GGA-PBEsol gives GeSi5N8 in I-4 a computed maximum gap around the Fermi energy of 3.392 eV and a computed occupied-unoccupied gap of 3.392 eV. PBE+D3(BJ) gives arsenic substituting for sulfur (As_S) (next to 2 Si) in ordered Sn0.5Si0.5S2 in P-4m2, #115 (1 out of 16) (remark: doubtful) a computed maximum gap around the Fermi energy of 0.265 eV. Experimentally, Si3N4 (amorphous) has a band gap of 5.0 eV (stoichiometric). HSE gives willemite-II Si3N4 a computed maximum gap around the Fermi energy of 5.506 eV and a computed occupied-unoccupied gap of 5.506 eV. RPBE predicts that a neutral interstitial hydrogen atom (H_i) in ordered Al0.5In1.5S3 in R3, #146 (30-atom supercell) has a computed maximum gap around the Fermi energy of 1.154 eV and a computed occupied-unoccupied gap of 0.000 eV. r2SCAN+D3(BJ)-ATM gives aluminum substituting for cadmium (Al_Cd) in ordered Cd0.5Zn0.5Te in R3m, #160 (14.3% Al doping) a computed maximum gap around the Fermi energy of 1.357 eV and a computed occupied-unoccupied gap of 0.000 eV. In the lab, undoped GaP0.5As0.5 (alloy, F-43m) shows a band gap of 2.05 eV. GGA-PBEsol gives a neutral Ga vacancy (next to 4 P) in Ga2PAs in R3m (32-atom cell) a computed maximum gap around the Fermi energy of 0.843 eV and a computed occupied-unoccupied gap of 0.000 eV. r2SCAN+rVV10 predicts that SnGe5Se2Te4 in Cm, #8 has a computed maximum gap around the Fermi energy of 0.340 eV and a computed occupied-unoccupied gap of 0.340 eV. LDA gives cadmium substituting for aluminum (Cd_Al) in InGa2AlO6 (indium gallium aluminum oxide) in R3, #146 (1 out of 4) a computed maximum gap around the Fermi energy of 1.732 eV and a computed occupied-unoccupied gap of 0.000 eV. GGA-PBE predicts that germanium substituting for aluminum (Ge_Al) (next to 3 As and 1 P) in ordered AlP0.5As0.5 in R3m, #160 (in-plane biaxial strain of -1%, (0001) orientation (pseudocubic {111}), 1-in-14 substitution) has a computed maximum gap around the Fermi energy of 1.364 eV and a computed occupied-unoccupied gap of 0.000 eV. optB88-vdW gives tin substituting for aluminum (Sn_Al) (site 3 of 4) in ordered AlSe0.75S0.25 in P3m1, #156 (1 out of 16) a computed maximum gap around the Fermi energy of 1.135 eV and a computed occupied-unoccupied gap of 0.000 eV. PBEsol+D3(BJ) gives CuAu-ordered GaAlAs2 in P-4m2 a computed maximum gap around the Fermi energy of 0.751 eV and a computed occupied-unoccupied gap of 0.751 eV. r2SCAN+rVV10 predicts that a neutral tin antisite on the silicon site (Sn_Si) (site 1 of 2) in SnSi6Ge7 in R3, #146 (28-atom supercell) has a computed maximum gap around the Fermi energy of 0.744 eV and a computed occupied-unoccupied gap of 0.744 eV. revTPSS gives Ge2Sn3SiN8 in Pm, #6 a computed maximum gap around the Fermi energy of 1.093 eV and a computed occupied-unoccupied gap of 1.093 eV. HSE predicts that fluorine substituting for oxygen (F_O) (site 5 of 6) in MgSnO2 (magnesium tin oxide) in Cm, #8 (1 out of 16) has a computed maximum gap around the Fermi energy of 1.270 eV, a computed occupied-unoccupied gap of 0.625 eV, a net magnetic moment of the simulation cell (spin only) of 1 μ_B and a largest atomic spin magnetic moment of 0.022 μ_B. Experimentally, unstrained GeO2 (rutile, P42/mnm) has a band gap of 4.68 eV. HSE06@PBE gives rutile GeO2 ((001) biaxial strain, ε_∥ = -2%) a computed maximum gap around the Fermi energy of 3.657 eV and a computed occupied-unoccupied gap of 3.657 eV. optB88-vdW predicts that a neutral magnesium-site vacancy (V_Mg) (site 2 of 4) in SnMg4GeSi2N8 in P1, #1 (32-atom supercell) has a computed maximum gap around the Fermi energy of 2.227 eV and a computed occupied-unoccupied gap of 0.000 eV.